Calculations on hydrogen at an interstitial site (H_i) in GaP (charge 0, spin 1/2, about C3v symmetry, nucleus: P with 4 Ga at 2.35 to 2.36 Å, 4.52 Å from the atom with the most spin, mean of 6 alike) with PBEsol on HSE06 geometries (remark: this charge is never the stable one; the isotropic part lacks core polarization; in a test radical the isotropic part was over 25% off the all-electron value) yield an isotropic ³¹P hyperfine coupling constant of 12.1 MHz and a ³¹P anisotropic hyperfine coupling constant b (A∥ = a + 2b) of 2.07 MHz.

With r²SCAN on HSE06 geometries, we obtain for a vacancy of In in zinc-blende InP (F-43m) (charge -1, spin 1, about C2v symmetry, nucleus: P with 4 In at 2.56 to 2.57 Å, 4.08 Å from the atom with the most spin, mean of 2 alike) (remark: a lower, rearranged state exists; the ground state is unsure; the isotropic part lacks core polarization) an isotropic ³¹P hyperfine coupling constant of 17.9 MHz and a ³¹P anisotropic hyperfine coupling constant b (A∥ = a + 2b) of 8.03 MHz.